Calculated properties

DFT (r2SCAN) predicts that orthorhombic YCo2Ga5 (Immm, #71) has a shear modulus μ of 44.9 GPa, a modulus of elasticity in tension of 118 GPa, a ν of 0.31, a density of 7.22 g/cc, a hydrostatic bulk modulus of 104 GPa and an elastic anisotropy index Aᵁ of 0.39. DFT (r2SCAN) predicts that tetragonal SrLaRh5As2 (P4/mmm, #123) has a shear modulus μ of 53.6 GPa, a modulus of elasticity in tension of 136 GPa, a ν of 0.26, a density of 8.89 g/cc, a hydrostatic bulk modulus of 95.7 GPa and an elastic anisotropy index Aᵁ of 0.29. r²SCAN+rVV10 gives monoclinic C8H10 (P21/c, #14) a shear modulus μ of 5.3 GPa, a modulus of elasticity in tension of 13.4 GPa, a ν of 0.27, a density of 1.17 g/cc, a hydrostatic bulk modulus of 9.7 GPa and an elastic anisotropy index Aᵁ of 0.70. DFT (r2SCAN) gives tetragonal ZnV2Se4 (I41/amd, #141) a shear modulus μ of 29.5 GPa, a modulus of elasticity in tension of 78.0 GPa, a ν of 0.32, a density of 5.43 g/cc, a hydrostatic bulk modulus of 72.7 GPa and an elastic anisotropy index Aᵁ of 0.21. DFT (r2SCAN) predicts that rhombohedral Ca3Ag2Al7 (R-3m, #166) has a shear modulus μ of 46.7 GPa, a modulus of elasticity in tension of 114 GPa, a ν of 0.23, a density of 3.60 g/cc, a hydrostatic bulk modulus of 69.3 GPa and an elastic anisotropy index Aᵁ of 0.04. DFT (r2SCAN) predicts that Zr2Pd4In3 (P-3m1) has a shear modulus μ of 26.4 GPa, a modulus of elasticity in tension of 74.2 GPa, a ν of 0.40, a density of 9.54 g/cc, a hydrostatic bulk modulus of 129 GPa and an elastic anisotropy index Aᵁ of 4.9. DFT (r2SCAN) gives trigonal Pt7Cu2 (P-31m, #162) a shear modulus μ of 80.1 GPa, a modulus of elasticity in tension of 217 GPa, a ν of 0.35, a density of 18.9 g/cc, a hydrostatic bulk modulus of 248 GPa and an elastic anisotropy index Aᵁ of 0.76. In the lab, HfSiSe (P4/nmm) shows a density of 8.65 g/cm³ (tetragonal, X-ray density). DFT (r2SCAN) gives tetragonal hafnium silicon selenide (P4/nmm, #129) a shear modulus μ of 44.4 GPa, a modulus of elasticity in tension of 103 GPa, a ν of 0.16, a density of 8.20 g/cc, a hydrostatic bulk modulus of 17.9 GPa and an elastic anisotropy index Aᵁ of 12. DFT (r2SCAN) gives LiGaSi (F-43m) a shear modulus μ of 55.6 GPa, a modulus of elasticity in tension of 130 GPa, a ν of 0.17, a density of 3.51 g/cc, a hydrostatic bulk modulus of 66.2 GPa and an elastic anisotropy index Aᵁ of 0.16. DFT (r2SCAN) gives tetragonal ScZr2Pt9 (P4/mmm, #123) a shear modulus μ of 106 GPa, a modulus of elasticity in tension of 276 GPa, a ν of 0.30, a density of 17.1 g/cc, a hydrostatic bulk modulus of 234 GPa and an elastic anisotropy index Aᵁ of 0.34. In experiments on Nd3Ga5O12 (Ia-3d), the shear modulus is 83.54 GPa (garnet, 293 K, Hill average of single-crystal elastic constants, ultrasonic pulse), the Poisson's ratio is 0.286 (garnet, cubic, 293 K, Hill average of single-crystal constants, ultrasonic pulse), the density is 6.57 g/cm³ (garnet) and the bulk modulus is 166.97 GPa (garnet, cubic, 293 K, adiabatic, from single-crystal elastic constants, ultrasonic pulse). DFT (r2SCAN) predicts that neodymium gallium garnet (Nd3Ga5O12) has a shear modulus μ of 83.7 GPa, a modulus of elasticity in tension of 216 GPa, a ν of 0.29, a density of 6.57 g/cc, a hydrostatic bulk modulus of 170 GPa and an elastic anisotropy index Aᵁ of 0.00. DFT (r2SCAN) predicts that Pd3Cu2Ag (P4/mmm) has a shear modulus μ of 39.6 GPa, a modulus of elasticity in tension of 110 GPa, a ν of 0.39, a density of 10.8 g/cc, a hydrostatic bulk modulus of 160 GPa and an elastic anisotropy index Aᵁ of 5.9.